First-principles data

According to PBE, TiCoSi (P-62m) has a lattice parameter along the a axis of 6.023 Å, a lattice parameter c of 3.712 Å, a crystallographic density D_x of 5.762 g/cm3, an average distance from each atom to its closest neighbor of 2.414 Å, a minimum distance from Ti to its nearest neighbors of 2.574 Å and a largest Ti–ligand distance in the first coordination shell of 3.088 Å.

According to PBE, PdSi (palladium monosilicide) (P2₁3, No. 198) (same cell size and shape as NiSi) has a density of states within about 0.2 eV of the Fermi energy of 0.303 states/eV per atom.

At the r2SCAN level, Sr₂RuO₂S₂ (Imm2, No. 44) (-1% (001) biaxial strain) (remark: doubtful: the average over energy may be far from the value at the Fermi level itself, and can even change the other way) shows a density of states within about 0.2 eV of the Fermi energy of 0.387 states/eV per atom.

At the PBE level, KOsCa₂O₆ (Fm-3m, No. 225) shows a net magnetic moment μ of 0.06 μB/atom.

At the PBE level, LiCl (P63mc) (-2.4% biaxial strain in the (0001) plane) shows a static relative permittivity of 4.6. In the lab, unstrained LiCl (NaCl type, Fm-3m) shows a static permittivity of 11.05.

According to PET-MAD-S 1.6 (machine-learned potential), ordered Hf₀.₅Ti₀.₅O₂ (I-4m2, No. 119) has a volume per atom of 12.7 Å³ per atom.

At the PBE+D3(BJ) level, Cd2SeTe (R3m) (+1% biaxial strain in the (0001) plane) shows a total energy per atom referenced to zero strain of 1.417 meV per atom and an average in-plane stress (tensile positive) of 0.703 GPa.

According to PW91, a 2D sheet of ZrTi₂SnS₈ has an ionization potential (IP) of 6.17 eV.

According to revTPSS, Li₃Fe₃PdO₈ (R-3m, No. 166) (-0.8% (0001) biaxial strain) has a net magnetic moment μ of 1.00 μB/atom.

According to r2SCAN+D3(BJ), CdI2-type magnesium iodide (P-3m1, No. 164) has a calculated energy band gap of 4.14 eV.

According to PET-MAD-S 1.6 (machine-learned potential), GaAl₇As₄Sb₄ (Cm, No. 8) (-1.5% (100) biaxial strain) has a total energy per atom referenced to zero strain of 5.188 meV per atom and an average in-plane stress (tensile positive) of -2.143 GPa.

At the PBE level, a 2D sheet of GeSe (germanium monoselenide) shows a calculated E_g (direct) of 1.137 eV.